{"formula": "tetragonal lutetium nickel borocarbide(100) slab", "sg": "I4/mmm", "case": "6.9 Å film", "xc": "r2SCAN", "mean nearest-neighbour distance [angstrom]": 1.817, "slab thickness between the outermost nuclei [angstrom]": 5.367, "minimum distance between any two atoms [angstrom]": 1.451}